crystal, space group, system, theory, remark, result
TiN(111) with a complete NH monolayer at the would-be N positions, -, "surface N atom (bonded to H and 3 Ti, and to Hf of the adsorbate; donating an H bond to O; level with the adsorbate-free surface's top heavy atom; one of 3 alike) beside intact adsorbed Hf(OMe)4, adsorbate coverage of 1.08 per nm²", PBEsol ΔSCF on r²SCAN+rVV10 geometries, "its lab check passed, but had no case like this; an idealized termination", "core-level N 1s binding energy (from the Fermi level, calibrated to one measured line) 396.72 eV; core-level N 1s binding-energy shift (relative to the substrate's own line) -0.71 eV"
HfZrO4 (hafnium zirconate), Pc, "tungsten-gallium pair (W_Hf–Ga_Hf), polar orthorhombic phase, Hf and Zr in alternate (001) planes, charge -2, spin 3/2, about C1 symmetry, nucleus: O with 1 Ga at 1.93 Å, 1 W at 2.10 Å and 1 Zr at 2.13 Å, 2.1 Å from the atom with the most spin", HSE06, -, isotropic ¹⁷O hyperfine coupling a 0.03 MHz; axial ¹⁷O hyperfine coupling b (A∥ = a + 2b) 2.12 MHz; quadrupole coupling eQVzz/h of ¹⁷O 4.06 MHz; field-gradient asymmetry η 0.81; net spin on the atom (in its Voronoi cell) 0.103 electrons; net p spin on the atom (in its PAW sphere) 0.026 electrons
"Si-H bond of Si(SiH3)F2-H, a cluster model of Si, cleaved in water by OH⁻ with N(CH3)4⁺", -, "associative reaction path, 1 M etchant as a preformed complex, 3 added explicit waters", PBE0-D3(BJ)/SMD//B3LYP-D4, "this method missed its lab check; another path, with a much lower barrier, may be taken instead", "Gibbs energy barrier at 25 °C (largest rise from the reactants or any minimum reached first) 56.0 kJ/mol; log10 of the Eyring rate per bond in s⁻¹ (25 °C, 1 mol/L of preassociated etchant) 3.0"
H substituting for one Co atom at a depth of 0.1 Å in Co/Si-terminated CoSi(100), -, "H against the vacancy wall, formation of the vacancy counted", BEEF-vdW on rescaled rev-vdW-DF2 geometries, the same calculation in rev-vdW-DF2 missed its lab check on pure metals; the clean slab may be magnetic, "substitution energy (H taken from gaseous ½ H2, Co returned to ferromagnetic solid Co) 0.62 eV"
"O vacancy next to 2 substitutional N on 2 neighboring O sites, near the interface of amorphous HfO2 on amorphous In2O3", -, "depth in a-HfO2 = 1.0 Å, relative to interface 1", r2SCAN, one site in one model; one charge is only metastable; involves a charge at which two N have bonded as N2 or its anion; the defect moves or rebonds away from this site; a nearby site is lower; a lower state of another sort isn't counted; includes a wider rearrangement of the stack; an unsure charge correction; its depth differs with its charge; the same calculation in HSE06 missed its lab check, transition level above valence band of amorphous In2O3 (+5/+4) 3.25 eV
Al3Ru2, I4/mmm, "Co solute, element-rich limits at μi = μi(pure element) or where a vacancy formation energy reaches zero, other compounds neglected", RPBE on r²SCAN geometries, the same calculation in r2SCAN missed its lab check; this route is in doubt, "equilibrium activation energy of diffusion by Ru vacancies, from its most stable site (Ru-rich) 5.19 eV; equilibrium activation energy of diffusion by Al vacancies, from its most stable site (Ru-rich) 2.65 eV; equilibrium activation energy of diffusion by Ru vacancies, from its most stable site (Al-rich) 3.51 eV; equilibrium activation energy of diffusion by Al vacancies, from its most stable site (Al-rich) 6.58 eV"
WS2 (tungsten(IV) sulfide), -, "recoil event initiated on the sulfur sublattice, 2H polytype, coordinated by 3 W, 150-atom supercell, T = 0 K, r2SCAN+rVV10 lattice parameters, recoil direction about 3° from [10-10] and 65° from the direction to a bonded neighbor, impact parameter 1.4 Å with the W atom 3.7 Å ahead, single trajectory at a recoil energy of 24.8 eV", HSE06 on r²SCAN geometries, "not checked against measurements; may be off, as a trajectory didn't conserve energy well", potential energy over the perfect crystal's (at the trajectory's highest frame) 20.83 eV
In-Zn-O in the amorphous phase (In:Zn at. ratio 1:3), -, "O atom (neighbours Zn at 1.81 Å (which has 3 O), Zn at 1.88 Å (4 O), Zn at 2.06 Å (4 O), Zn at 2.07 Å (4 O); 2.76 Å from the defect) at an O vacancy (charge +2; the missing O was bonded to 1 In and 3 Zn; nearest metals Zn at 2.4 Å, In at 2.4 Å, Zn at 2.5 Å, Zn at 2.7 Å and Zn at 2.9 Å)", LAK ΔSCF on r²SCAN geometries, "not checked against measurements; a learned potential made the glass; without the cell's charged background, about 0.2 eV higher per unit of positive charge", core-level O 1s binding-energy shift (relative to its element's mean in the defect-free film) 0.71 eV